Computed values

r²SCAN run on amorphous InGaZnO4 of low density (4.75 g/cm³), O atom (bonded to 1 In and 3 Zn at 1.95 to 2.06 Å), defect-free, quenched sample 3 (remark: such values missed their lab check; a learned potential made the glass) finished: ¹⁷O NMR quadrupolar coupling parameter C_Q = -2.58 MHz, η (EFG) = 0.54